Computed values

| Crystal | Space group | Case | Functional | Remark | γ_surf [J/m2] | experimental value |
|---|---|---|---|---|---|---|
| PdGaAl intermetallic | I4mm, no. 107 | (100)-oriented surface, 8.3 Å film | r²SCAN+D3(BJ)-ATM | - | 1.31 | - |
| aluminum boride (AlB₂) | P6/mmm, no. 191 | (11-20)-oriented surface, 9.0 Å film | r²SCAN+D3(BJ) | doubtful: it includes the strain energy of another functional's geometry | 2.50 | - |
| cesium magnesium chloride (Cs₂MgCl₄) | I4/mmm, no. 139 | (001)-oriented surface, 8.4 Å film | N12-SX | doubtful: it includes the strain energy of another functional's geometry | 0.07 | - |
| Zn₂SrGeSi (100) | I4mm, no. 107 | 6.5 Å film | HSE06 | doubtful: it includes the strain energy of another functional's geometry | 0.90 | - |
| CoNiCu₄ intermetallic | P3m1, no. 156 | (11-20)-oriented surface, 7.5 Å film | EAM (force field) | - | 1.86 | - |
| IrCo₇Ni₂ intermetallic | C2/m, no. 12 | (100)-oriented surface, 6.2 Å film | r2SCAN | doubtful: it includes the strain energy of another functional's geometry | 2.55 | - |
| cadmium oxide (CdO) | I4/m, no. 87 | (110)-oriented surface, 12.8 Å film | HSE06 | - | 0.42 | CdO (Fm-3m): mean surface energy 0.5 J/m² (rough surface enthalpy from heat of dissolution of powder, heat of solution calorimetry) |
| tantalum boride (Ta₃B₂) | P4/mbm, no. 127 | (101)-oriented surface, 7.2 Å film | PBEsol | - | 3.93 | - |
| zirconium molybdenum nitride (Zr₂MoN₃) | C2/m, no. 12 | (100)-oriented surface, 11.4 Å film | r2SCAN | - | 2.47 | - |
| Mg₅PdCu₄ intermetallic | P4/mmm, no. 123 | (110)-oriented surface, 6.6 Å film | r2SCAN | - | 1.12 | - |
| VPt₃Zn₂ intermetallic | P4/mmm, no. 123 | (101)-oriented surface, 10.7 Å film | vdW-DF3-opt1 | doubtful: it includes the strain energy of another functional's geometry | 2.16 | - |
| AlYCO (11-20) | R-3m, no. 166 | 6.9 Å film | HSE06 | - | 1.80 | - |
| Co₃Pt₅ intermetallic | P4/mmm, no. 123 | (110)-oriented surface, 5.7 Å film | BEEF-vdW | doubtful: it includes the strain energy of another functional's geometry | 2.08 | - |
| Rh₅Co intermetallic | P-3m1, no. 164 | (10-10)-oriented surface, 6.9 Å film | PBEsol | - | 2.73 | - |
| W₂VGeSi₅ (010) | Fmm2, no. 42 | 13.6 Å film | r²SCAN+rVV10 | doubtful: it includes the strain energy of another functional's geometry | 2.76 | - |
| lithium zirconium oxide (Li₂ZrO₃) | Cmmm, no. 65 | (010)-oriented surface, 19.0 Å film | vdW-DF-cx | doubtful: it includes the strain energy of another functional's geometry | 0.79 | - |
| Pd₂AgGa intermetallic | P4/mmm, no. 123 | (110)-oriented surface, 8.2 Å film | LDA | doubtful: it includes the strain energy of another functional's geometry | 1.58 | - |
| CoSn₈ intermetallic | P-62m, no. 189 | (10-10)-oriented surface, 6.9 Å film | PET-OMat-S (machine-learned potential) | - | 0.23 | - |
| strontium copper manganese selenide (SrCuMnSe₃) | P2₁/m, no. 11 | (010)-oriented surface, 3.9 Å film | PBEsol+SOC | - | 0.35 | - |
| Fe2Pt | I41/amd | (001) surface, 11.3 Å film | MEAM (force field) | - | 2.81 | - |
| scandium sulfide (Sc₅S₂) | C2/c, no. 15 | (001)-oriented surface, 9.3 Å film | HSE12s | doubtful: it includes the strain energy of another functional's geometry | 1.31 | - |
| Pt2PdSn6 | P-3m1 | (10-10) surface, 11.8 Å film | r2SCAN | doubtful: it includes the strain energy of another functional's geometry | 0.76 | - |
| VCr intermetallic | Cmmm, no. 65 | (010)-oriented surface, 4.1 Å film | PBEsol | - | 3.13 | - |
| sodium cadmium arsenide (Na₄CdAs₂) | R-3m, no. 166 | (11-20)-oriented surface, 5.1 Å film | HSE06 | - | 0.31 | - |